* Co3NiSi8 [R-3m], +2% biaxial strain in the (0001) plane: GGA-PBE calculated band gap 0.00 eV
* CaAl2ZrO6 [P4/mmm], lattice parameters set to SrAl2ZrO6 values: HSE06@PBE calculated band gap 3.63 eV